DFT results

* CCCCC* fragmentation step giving CCC* + C2* on an Rh(211) slab: RPBE//rev-vdW-DF2 activation energy from the adsorbed reactant 0.78 eV
* cubic AlSb, O_{i}, q = -2, n_def = 1 × 10²⁰ cm⁻³, no scattering by free carriers: HSE06 (partly with r2SCAN force constants) + T-matrix and Boltzmann transport (remark: the same calculation in r2SCAN missed its lab check on dopants that give free carriers; the defect's scattering is probably a little low) average inverse relaxation time for phonon-defect scattering at 0.5 THz (force-constant change ΔK only) 0.17 ns⁻¹, average inverse relaxation time for phonon-defect scattering at 1 THz (force-constant change ΔK only) 3.2 ns⁻¹, average inverse relaxation time for phonon-defect scattering at 1.5 THz (force-constant change ΔK only) 27 ns⁻¹, average inverse relaxation time for phonon-defect scattering at 2 THz (force-constant change ΔK only) 90 ns⁻¹, average inverse relaxation time for phonon-defect scattering at 3 THz (force-constant change ΔK only) 120 ns⁻¹
* diamond cubic Si (Fd-3m), interstitial F, in its lowest form at each charge: HSE06 hybrid DFT hydrostatic strain-induced shift in formation energy for charge state q = +1 at ΔV/V = -1.5%, with EF at the valence band maximum 128 meV, hydrostatic strain-induced shift in formation energy for charge state q = +1 at ΔV/V = +1.5%, with EF at the valence band maximum -124 meV, formation energy relative to the unstrained crystal at -2% biaxial strain in the (001) plane, most stable orientation, defect charge +1, Fermi energy at the valence band edge 306 meV, formation energy relative to the unstrained crystal at +2% biaxial strain in the (001) plane, most stable orientation, defect charge +1, Fermi energy at the valence band edge -42 meV, ΔE_form (-1% strain, uniaxial stress ∥ [110], q = +1, EF at VBM, most stable orientation) 78 meV, ΔE_form (+1% strain, uniaxial stress ∥ [110], q = +1, EF at VBM, most stable orientation) -54 meV
* thermal ALD of IrAl on Al/Ir-terminated IrAl(110) from Ir(C2H4)2Cp, then Al(CH3)3, then H2, doses: 10 Pa for 2 s then 100 Pa for 10 s then 100 Pa for 10 s, with 5 s purges: a mean-field microkinetic model on RPBE//rev-vdW-DF2 (worse than guessing on published processes) (remark: this model missed its lab check; the model has no sink for the precursor's carbon, so any that stays limits growth; no growth of IrAl; that may be false, as this functional puts deposition too far uphill) net Al atom uptake per ALD cycle at 100 °C 0.00 atoms/nm², net Ir atom uptake per ALD cycle at 100 °C 0.00 atoms/nm², net Al atom uptake per ALD cycle at 200 °C 0.00 atoms/nm², net Ir atom uptake per ALD cycle at 200 °C 0.00 atoms/nm², net Al atom uptake per ALD cycle at 300 °C 0.00 atoms/nm², net Ir atom uptake per ALD cycle at 300 °C 0.00 atoms/nm²
* substitutional Y at the Al site in an amorphous Al2O3 stack between Mo(110) electrodes with 6.2 extra O/nm², at interface 1, 2.4 Å from the electrode's outer plane, bonded to 5 O, 8.9×10¹³ per cm²: LAK (remark: one site in one model) ΔN_Bader of the electrode due to the defect (positive for electrons gained) 0.06, net Bader charge of the Y atom 2.15 e
* bare NiAl(110), surface Al atom (bonded to 6 Ni and 2 Al, and to F of the adsorbate; 0.1 Å above the adsorbate-free surface's top heavy atom) beside reacted hexafluorobutadiene (split into 2 × F (on Al) and C4F4 (on Al and Ni)), coverage 1.08 per nm²: PBEsol ΔSCF on r2SCAN+rVV10 geometries (remark: its lab check passed, but had no case like this; its calibration, in a metal, may not carry over; other products may be lower) Al 2p3/2 core-level binding energy relative to EF (calibrated against one experimental peak) 72.86 eV
* bare Ru(0001), W atom (in C4O4W; bonded to 4 C, and to 4 Ru of the surface) of the adsorbed product of the step W(CO)5* → W(CO)4* + CO* (earlier: W(CO)6 dissociates at its bond to CO), coverage 0.99 per nm²: r2SCAN on r2SCAN+rVV10 geometries (remark: the product may have lower forms) ground-state Bader charge of W 1.39 e, Bader charge of W with the core hole (hole charge included) 0.95 e, gain in QTAIM electron population of the adsorbate due to the core hole (exaggerates the charge transfer) 1.13
* hydroxylated α-cristobalite SiO2(101) (single silanols, 4.9 OH/nm²), band of the bend of OH bonded to Si (the lower in wavenumber of 2 such; 2 modes per cell) at the reacting site after the step Hf-O-H* + HfCl4 → Hf-O-HfCl3* + HCl (earlier: HfCl4 binds at O-H and loses Cl as HCl, then H2O replaces the grafted group's Cl with OH, releasing HCl (three times)), simulation cell of 1.6 nm²: DFT (PBEsol) (remark: not checked against measurements; the product may have lower forms; less sure, as it couples to atoms that were held) IR intensity per cell with the field normal to the surface 66 km/mol
* W2N (I4_1/amd, #141), neutral V_{W}: optB86b-vdW on r2SCAN geometries (remark: not checked against measurements; may be off by 1 eV or more, as the host rearranges round the W vacancy; the host's order may not be its lowest; two searches gave different forms of the vacancy; the vacancy reconstructs) formation energy relative to bulk W -2.15 eV
* the fcc Rh(111) / 15 atomic planes of Ta-terminated rock-salt TaN(111) / fcc Rh(111) junction, listed from the bottom up, matched at 4:3:4 surface cells, strained by up to 0.1%, each crystal's close-packed rows turned from the last one's by 30° then 30°, the two leads twinned: r2SCAN + Landauer transport (remark: this method missed its lab check on sharp joins of pure metals; an idealized interface; it has moments that may be an artifact; a lower structure may exist) AR 1.86 fΩ m², mean probability of electron backscattering at the interface 80.4 %, Landauer conductance per unit area 0.4334 ×10¹⁵ S/m²
* gas-phase dissociation WF5(OEt) → WF4(OEt) + F: r2SCAN-D4//ωB97X-D3(BJ) (remark: not checked against measurements) bond dissociation energy at 0 K 5.33 eV
* wurtzite-type ZnO with magnesium substituted on 75% of the cation sites, zero external stress, random alloy modelled by one Mg36Zn12O48 SQS: DFT (PBEsol) (remark: not checked against measurements) kt² 22.3 %
* single V atom on freestanding monolayer 1H-MoS2 with a top-and-bottom S pair both substituted by O: r2SCAN+rVV10 (remark: not checked against measurements; a trap on the path costs more to leave; assumes that the spin changes freely) permeation barrier across the sheet, referenced to the landing site 2.83 eV
* vacuum-separated Hf0.5Zr0.5O2 (110) slab containing 8 cation layers and constructed from the monoclinic structure (space group P21/c), Hf planes alternating with Zr planes, H2O coverage: 3 per 38 Å² cell on each face: r2SCAN+rVV10 (remark: not checked against measurements; sensitive to the arrangement of H) bond length averaged over cation layer 7 counting inward from the surface with the higher vacuum level E_vac 2.136 Å, bond length averaged over cation layer 8 counting inward from the surface with the higher vacuum level E_vac 2.131 Å
* amorphous InGaZnO4 with a low mass density of 5.53 g cm⁻³, 96 O atoms, defect-free quenched configuration #4: r2SCAN meta-GGA (remark: not checked against measurements; a learned potential made the glass) initial-state ΔBE(O 1s), avg. of the 10 atoms bonded to 2 Ga + 1 Zn vs. avg. of all O 0.16 eV, initial-state ΔBE(O 1s), avg. of the 4 atoms bonded to 1 Ga + 2 Zn vs. avg. of all O -0.49 eV, initial-state ΔBE(O 1s), avg. of the 10 atoms bonded to 2 In + 1 Ga vs. avg. of all O -0.08 eV, mean O 1s core-level binding-energy shift for the 7 sites with 2 In, 1 Ga and 1 Zn nearest neighbors (initial state, relative to the mean of all O sites) 0.32 eV, initial-state ΔBE(O 1s), avg. of the 4 atoms bonded to 2 In + 1 Zn vs. avg. of all O -0.40 eV, initial-state ΔBE(O 1s), avg. of the 4 atoms bonded to 2 In + 2 Zn vs. avg. of all O 0.04 eV
* H at an interstitial site in amorphous In-Ga oxide (In:Ga = 2:1 at. ratio), 180-atom model no. 8: r2SCAN + transition-state theory (remark: a learned potential made the glass; the activation energy is too high, to judge by measurements) log₁₀(D / cm² s⁻¹) in charge state +1 at 100 °C -19.4, log₁₀(D / cm² s⁻¹) in charge state +1 at 200 °C -15.6, log₁₀(D / cm² s⁻¹) in charge state +1 at 300 °C -13.1, log₁₀(D / cm² s⁻¹) in charge state +1 at 400 °C -11.4
* β-Si3N4(0001) surface with 6.0 NH2 and 6.0 NH groups per nm², C atom (in CH5InN; bonded to 3 H and In) of the adsorbed product of the step N-InMe2* + NH3 → N-InMe(NH2)* + CH4 (earlier: InMe3 binds at N-H and loses Me as CH4), coverage 0.67 × 10¹⁴ cm⁻²: r2SCAN on r2SCAN+rVV10 geometries (remark: the product may have lower forms) ground-state Bader charge of C -0.35 e, Bader charge of C with the core hole (hole charge included) -1.19 e, gain in QTAIM electron population of the adsorbate due to the core hole (exaggerates the charge transfer) 0.21
* GeO2/Ge(111) stack, heterointerface 2: TASK (remark: one small model of the interface; the same calculation in HSE06 missed its lab check) hole barrier from Ge into amorphous GeO2 (VBM of Ge minus VBM of amorphous GeO2) 3.11 eV, height of the amorphous GeO2 conduction band edge above that of Ge 1.39 eV
* Au_W in a-WN, mean value over the sites sampled: PBEsol on r2SCAN geometries (remark: not checked against measurements; a learned potential made the glass; some hops differ from the host atom's; only 2 sites gave a value; sites were chosen for an easy hop of the host's atom) binding energy to a neighboring W vacancy (positive = attractive) -0.41 eV
* isolated Cu adatom on Mo(110) under 3% biaxial compressive strain: RPBE (remark: not checked against measurements) surface migration energy by the hopping mechanism, easiest direction 0.198 eV
* interstitial fluorine in amorphous In2O3, site occupied as fluoride at defect charge -1, In cations 2.13, 2.24 and 2.63 Å from F, electron chemical potential at the CBM, ½F2 reference state: HSE06 (relaxed in HSE06) (remark: a learned potential made the glass; not checked against measurements; one site in one model) charged-state formation energy (q = -1) -3.26 eV
* gaseous GaH(NMe2)2⁻, doublet, anion of: bis(dimethylamido)hydridogallium: ωB97X-D3(BJ) (remark: the ion is at best metastable) vibrational zero-point energy 4.563 eV
* W(110), with half a layer of O in threefold hollows (2×1), etch step HF(g) → F (on 1 W) + H (on 1 O) (HF splitting its H-F bond, starting over W and O), 1.13 nm² cell: rev-vdW-DF2//r2SCAN+rVV10 (remark: not checked against measurements) initial-state adsorption energy E_ads (negative values indicate binding) -0.31 eV, energy of the product relative to the separated reactants -0.64 eV
* EtCp/Co(0001), A = 0.85 nm²: optB88-vdW//rev-vdW-DF2 (remark: not checked against measurements) mean energy of formation per adsorbate from CH4(g) and H2(g) at 1.2 per nm² 5.38 eV, mean energy of formation per adsorbate from CH4(g) and H2(g) at 2.4 per nm² 5.55 eV, mean energy of formation per adsorbate from CH4(g) and H2(g) at 3.5 per nm² 6.05 eV, mean energy of formation per adsorbate from CH4(g) and H2(g) at 4.7 per nm² 6.53 eV